Computed values

According to HSE06, Ba₂PbZr₃O₉ (C2) (+2.4% biaxial strain in the (100) plane) has a theoretical min. direct gap of 5.060 eV.
At the TM level, Cs₂RbNbOF₅ (I4mm) (+2% biaxial strain in the (100) plane, other dimensions held) shows a density of states within about 0.2 eV of the Fermi energy of 0.552 states/eV per atom.
At the GGA-PBEsol level, Sb2AlP2As (I4/mmm) shows an elastic constant C44 of 33.23 GPa, a Hill-averaged Poisson ratio of 0.246, a longitudinal wave velocity of the polycrystalline aggregate of 5.329 km/s, a shear sound speed (polycrystalline) of 3.093 km/s and a θ_D^el of 373.9 K.
According to GGA-PBEsol, G-phase MnAl₁₂ (+1.5% uniaxial strain along [111]) has a density of states within about 0.4 eV of the Fermi energy of 0.305 states/eV per atom, a total energy per atom referenced to zero strain of 1.948 meV/atom and a longitudinal stress in uniaxial tension (+) or compression (−) of 2.574 GPa.
According to HSE06, hcp Ru (P63/mmc) (-1.6% biaxial strain in the (0001) plane) has a density of states within about 0.2 eV of the Fermi energy of 0.562 states/eV per atom, a Fermi-surface average of v_F of 9.582 10⁵ m/s and a mean biaxial stress (tension positive) of -14.11 GPa.
According to GGA-PBEsol, γ-MoC has a density of states within about 0.2 eV of the Fermi energy of 0.211 states/eV per atom, a Fermi-surface average of v_F of 5.702 10⁵ m/s, a shear modulus (VRH average) of 255.5 GPa, an aggregate Young's modulus Y (VRH) of 624.2 GPa, an elastic constant C11 of 651.9 GPa and an elastic constant C12 of 231.3 GPa.
At the PET-OMat-S (machine-learned potential) level, Sc₄Ag₂TlAl (R3̄m) shows a volume of 21.1 A^3/atom.
According to GGA-PBEsol, In₃Ga₂N₂Sb₃ (C2) has an enthalpy of formation of 0.01 eV atom⁻¹.
According to mBEEF, GeO (Pmma) has a theoretical bandgap of 0.29 eV.
According to TASK, Co3Ni3GeSi5 (Pmm2) (-1.5% biaxial strain in the (001) plane) has a density of states within about 0.4 eV of the Fermi energy of 0.290 states/eV per atom, an electron spin polarization in an energy window around E_F of -24.04 % and a maximum local spin moment of 0.605 Bohr magnetons.
At the LAK level, Ti₄GaSn (P6̄m2) shows a volume of 17.8 A^3/atom.
At the LDA+SOC level, Zr4Au4AlGa3 (P-43m) (+3% uniaxial strain along [001]) shows a total energy per atom referenced to zero strain of 6.170 meV/atom and a longitudinal stress in uniaxial tension (+) or compression (−) of 3.322 GPa.
At the LDA level, In₂Al₂STe₃ (P3m1) shows a m_e* of 0.15 m_0.
According to PBEsol+D3(BJ), Na₂O (R3̄m) (remark: doubtful: it includes the strain energy of another functional's geometry) has an enthalpy of formation of -1.22 eV atom⁻¹. Experiment gives Na2O (Fm-3m) a formation enthalpy of -414.22 kJ/mol (298.15 K).
According to r²SCAN, ordered Tl₂Se₂.₅Te₀.₅ (I4/m) (at 0.5 GPa) has a volume of 27.8 A^3/atom.
According to PET-OMat-S (machine-learned potential), MgPbHg₆Se₈ (Pm) has a lowest optical-branch frequency at the BZ center (negative for an imaginary mode) of 16.51 cm⁻¹.
According to r²SCAN, BaTi₄O₉ (Pmmn) has a volume of 12.5 A^3/atom.
At the r²SCAN+SOC level, L12 PtCo₃ (-0.8% biaxial strain in the (110) plane) shows a density of states within about 0.2 eV of the Fermi energy of 0.843 states/eV per atom, a maximum local spin moment of 2.016 Bohr magnetons and a largest absolute orbital contribution to an atom's magnetic moment of 0.071 Bohr magnetons.
At the GGA-PBEsol level, ZrSnSi₂O₈ (I4̄) (-3% biaxial strain in the (001) plane) shows a m_e* of 0.47 m_0.
At the GGA-PBEsol level, Ag7In (Fm-3m) shows an enthalpy of formation of -0.04 eV atom⁻¹.
At the DD-r²SCANH level, Sr₃Ga₃Ge₂TaO₁₄ (P321) (+1% biaxial strain in the (0001) plane) shows a theoretical bandgap of 6.91 eV.
According to LDA, MnSi (Pm3̄m) has a density of states within about 0.2 eV of the Fermi energy of 0.923 states/eV per atom, a Fermi-surface average of v_F of 4.127 10⁵ m/s, a shear modulus (VRH average) of 119.3 GPa, an aggregate Young's modulus Y (VRH) of 310.4 GPa, an elastic constant C11 of 391.6 GPa and an elastic constant C12 of 194.7 GPa.
According to PET-OMat-S (machine-learned potential), AuInGeSe₂S₂ (C2) (+1.6% uniaxial strain along [100], other dimensions held) has a total energy per atom referenced to zero strain of 1.689 meV/atom and a longitudinal stress in uniaxial tension (+) or compression (−) of 1.236 GPa.
At the HSE06+D3(BJ) level, C₆H₂Cl₂N₂O (P2₁2₁2₁) (on the lattice of C6H2Br2N2O) shows a theoretical min. direct gap of 3.008 eV.
According to HSE06, a sheet of Ge2SeTe has a theoretical bandgap of 1.33 eV.
At the PET-OMAD-S (machine-learned potential) level, CaPdCuGa₂ (I4̄m2) shows an enthalpy of formation of -0.51 eV atom⁻¹.
At the HSE06 level, Cs₅AuO₂S (P4/mmm) shows an enthalpy of formation of -0.99 eV atom⁻¹.
At the HSE06 level, Zn₄Hg₃Se₃Te₄ (R3m) (+2% biaxial strain in the (0001) plane) shows a theoretical min. direct gap of 0.329 eV.
According to r²SCAN, TiNb₁₅ (Pm3̄m) (+1.6% biaxial strain in the (110) plane) has a crystal density of 8.286 g/cm3, an average distance from each atom to its closest neighbor of 2.816 Å, a shortest Ti–X distance (X in the first shell) of 2.851 Å, a longest Ti–neighbour distance in the first coordination sphere of 2.900 Å and a strain along the (110) plane normal of -2.587 %.
According to r²SCAN, Mg3N2 (P-3m1) has a m_e* of 0.20 m_0.
At the BEEF-vdW level, LaMnGe (P4/nmm) (+2% uniaxial strain along [001], other dimensions held) shows a magnetic moment of 0.63 μB per atom.
At the LDA level, HfMnIrGe (F4̄3m) shows a shear modulus (VRH average) of 79.58 GPa, an aggregate Young's modulus Y (VRH) of 214.8 GPa, an elastic constant C11 of 374.3 GPa, an elastic constant C12 of 170.1 GPa and an elastic constant C44 of 67.29 GPa.